First-principles data

| Crystal | Functional | Remark | Thermochemical threshold energy at 0 K [eV] |
|---|---|---|---|
| neutral loss of CO on electron ionization of gaseous FeF(CO)3 (products: FeF(CO)2⁺ + CO + 2 e⁻) | ωB97M-V//ωB97X-D3(BJ) | not checked against measurements; a ground state's spin is unsure | 8.18 |